Simulation summary

tetragonal YAlN2 (No. 115) by MACE-MPA-0+D3(BJ) (machine-learned potential) => second-order elastic constant C44 21.79 GPa, Poisson's ratio (Voigt–Reuss–Hill average) 0.409, aggregate compressional wave velocity V_P 6.245 km/s, speed of sound (shear waves, polycrystal) 2.446 km/s, Debye temperature (elastic) 343.4 K